Crystal  Case  Method  Remark  Result
the reaction NH3* → NH2* + H* on Ru(0001) precovered with 1.3 (Cp) per nm²  1.59 nm² cell  RPBE//rev-vdW-DF2  -  barrier height from the adsorbed reactant to the transition state 1.29 eV; Ea of the reverse step, with the products adsorbed apart as the reference 1.39 eV
CH2CC* fragmentation step giving CH2* + C2* on an Mo(111) slab  -  rev-vdW-DF2  this method missed its lab check  barrier height from the adsorbed reactant to the transition state 0.85 eV
CHCHCHCHCCHC(ads) → CCHCHCHCCHC(ads) + H(ads) on the Rh(111) surface  -  optB88-vdW//rev-vdW-DF2  the same calculation in rev-vdW-DF2 missed its lab check  barrier height from the adsorbed reactant to the transition state 0.51 eV
elementary step Si2H6_ads → 2 SiH3_ads at the Si-terminated tetragonal MoSi2(112) surface  -  RPBE//rev-vdW-DF2  DFT didn't follow the whole path; the reactant is unbound in this method, so this means little  barrier height from the adsorbed reactant to the transition state 0.73 eV
reaction Ir(EtCp)* → Ir* + (EtCp)* on Ir(211)  -  r2SCAN+rVV10//rev-vdW-DF2  the same calculation in rev-vdW-DF2 missed its lab check; the saddle has no imaginary mode on a rigid slab; the barrier may be too low, as DFT didn't follow the whole path; a much lower path may exist  barrier height from the adsorbed reactant to the transition state 1.49 eV
reaction Ti(CH3)(Cp)* → Ti(CH3)* + (Cp)* on Si-terminated C54-TiSi2(111)  -  RPBE//rev-vdW-DF2  -  barrier height from the adsorbed reactant to the transition state 1.31 eV